Q: What does r2SCAN+U give for Mg1 Mn4 O8 in P-1?
A: The dE_g/dP is -2.5 meV/GPa, the theoretical band-gap deformation potential dE_g/d ln V is 0.23 eV, the theoretical dE_g^dir/d ln V is 0.16 eV, the logarithmic derivative of the magnetic moment with respect to volume is 0.19 and the bulk modulus is 94.7 GPa.

Task: estimate the r2SCAN+U result for Mo1 O9 Sn2 Sr3 in C2/m.
Answer: dE_g/dP -0.1 meV/GPa, theoretical band-gap deformation potential dE_g/d ln V 0.02 eV, theoretical dE_g^dir/d ln V -0.02 eV, logarithmic derivative of the magnetic moment with respect to volume 0.17 and bulk modulus 169 GPa

Task: estimate the r2SCAN+U+rVV10 result for MgMoF6 in C2/m.
Answer: dE_g/dP -4.3 meV/GPa, theoretical band-gap deformation potential dE_g/d ln V 0.17 eV, theoretical dE_g^dir/d ln V 0.07 eV, logarithmic derivative of the magnetic moment with respect to volume 0.03 and bulk modulus 38.5 GPa

Q: What does DFT-r2SCAN give for CsLiZrS3 in Cmcm?
A: The dE_g/dP is -16.5 meV/GPa, the theoretical band-gap deformation potential dE_g/d ln V is 0.58 eV, the theoretical dE_g^dir/d ln V is 0.84 eV and the bulk modulus is 34.8 GPa.

Task: estimate the DFT-r2SCAN result for Al1 N1 Na3 O9 P3 in P2_13.
Answer: dE_g/dP 84.5 meV/GPa, theoretical band-gap deformation potential dE_g/d ln V -5.45 eV, theoretical dE_g^dir/d ln V -5.52 eV and bulk modulus 64.5 GPa

Q: What does r2SCAN+rVV10 give for Ge1 Te6 Ti1 in C2/m?
A: The dE_g/dP is -80.5 meV/GPa, the theoretical band-gap deformation potential dE_g/d ln V is 1.81 eV, the theoretical dE_g^dir/d ln V is 1.87 eV and the bulk modulus is 22.5 GPa.

Task: estimate the DFT-r2SCAN result for antifluorite Li2S in Fm-3m.
Answer: dE_g/dP -14.4 meV/GPa, theoretical band-gap deformation potential dE_g/d ln V 0.61 eV, theoretical dE_g^dir/d ln V -5.48 eV and bulk modulus 42.4 GPa
When Li2S (Fm-3m) is measured, the bulk modulus is 52 GPa.

Q: What does r2SCAN+rVV10 give for C18H32O22Y2 in P-1?
A: The dE_g/dP is -67.1 meV/GPa, the theoretical band-gap deformation potential dE_g/d ln V is 1.47 eV, the theoretical dE_g^dir/d ln V is 1.42 eV and the bulk modulus is 22.0 GPa.